DFT results

## monoclinic zirconia [P21/c]
DFT-LDA results
remark: doubtful: it includes the strain energy of another functional's geometry
energy relative to the fluorite phase: -31.01 meV atom⁻¹